| compound | symmetry | method | remark | result |
|---|---|---|---|---|
| AuV$_{2}$Se$_{4}$ | Cm | r2SCAN+rVV10 | the magnetic order is undecided | total magnetic moment per atom 0.00 μB per atom |
| chalcopyrite ZnSnAs2 | I-42d | r2SCAN+rVV10 | - | elongation of the Wulff shape 1.07; equilibrium morphology flatness 1; relative area of the most exposed facet family in the Wulff construction 32 %; Wulff-shape surface energy Σγ_hkl A$_{hkl}$/ΣA_hkl 0.84 J/m2; ΔE$_{f}$ (5 nm particle) -0.087 eV per atom; Wulff crystal sphericity 0.97 |